DFT results

Within PBEsol, with the gap widened to HSE06's, LaHSe (space group P6₃/mmc) is found to have an electronic permittivity with the gap widened to HSE06's of 7.1 and a static permittivity with the gap widened to HSE06's of 14.5.
chalcopyrite CuAlS₂ (carriers: electrons) was studied in PBEsol, with the gap widened to HSE06's, where its electronic permittivity with the gap widened to HSE06's equals 5.6 and its static permittivity with the gap widened to HSE06's equals 7.5.
gold sulfide (Au₂S) (space group Pbcm) (carriers: holes) was studied in PBEsol, with the gap widened to HSE06's, where its electronic permittivity with the gap widened to HSE06's equals 7.8 and its static permittivity with the gap widened to HSE06's equals 7.9.
Within PBEsol, with the gap widened to HSE06's, zinc oxide (ZnO) (space group P4₂/mnm) (carriers: electrons) is found to have an electronic permittivity with the gap widened to HSE06's of 3.9 and a static permittivity with the gap widened to HSE06's of 8.7.